formula; space group; case; theory; remark; formation energy [eV per atom]; observed
PtPd₅GeSi₂; Amm2, #38; -; vdW-DF-cx; doubtful: it includes the strain energy of another functional's geometry; -0.63; -
Sr₃Bi₂; R-3c, #167; -; MACE-MPA-0 (machine-learned potential); -; -0.81; -
Fe₃Pd₂; P4/mmm, #123; -; rMS-RPBEl; -; -0.10; -
Ca2Hf3O8; C2/m; -; OFR2; doubtful: it includes the strain energy of another functional's geometry; -3.50; -
ScTaO₄; P2/m, #10; two-dimensional crystal, thickness 1 layer; DFT-r2SCAN; doubtful: it includes the strain energy of another functional's geometry; -3.22; -
Ti₄IrRh; P4/mmm, #123; -; DFT-HSE06; doubtful: it includes the strain energy of another functional's geometry; -0.81; -
Sc₄InGaN₂; P-6m2, #187; -; DFT (LDA); doubtful: it includes the strain energy of another functional's geometry; -1.48; -
hexagonal TiB₂; -; -; DFT-HSE06; doubtful: it includes the strain energy of another functional's geometry; -1.16; formation enthalpy -323.8 kJ/mol (298 K)
TiSnSe4; C2/m; -; DFT (LDA); doubtful: it includes the strain energy of another functional's geometry; -0.64; -
Fr₂Ni₃Te₄; Fmmm, #69; -; DFT-HSE06; doubtful: it includes the strain energy of another functional's geometry; -0.67; -
Zn₂HgS₃; P1, #1; -; DFT (LDA); doubtful: it includes the strain energy of another functional's geometry; -0.48; -
ordered In₀.₂₅Al₀.₇₅P; Cm, #8; -; r2SCAN+D4; -; -0.62; -